r2SCAN gives an O atom (neighbours Ga at 1.86 Å (which has 4 O), Ga at 1.91 Å (4 O), Ga at 2.03 Å (4 O); 1.69 Å from the defect) at an O vacancy (charge +2; the missing O was bonded to 3 Ga; nearest metals Ga at 2.2 Å, Ga at 2.3 Å, Ga at 2.3 Å, Ga at 3.4 Å and In at 3.4 Å) in amorphous In-Ga mixed oxide with a molar In-to-Ga ratio of 1:5 (remark: not checked against measurements; a learned potential made the glass; without the cell's charged background, about 0.2 eV higher per unit of positive charge; with the core hole its sign may differ) an O 1s binding energy shift in the initial-state approximation, relative to the O mean in the pristine film of 0.95 eV and an initial-state chemical shift of the O 1s XPS binding energy from the same atom's defect-free value of 0.94 eV.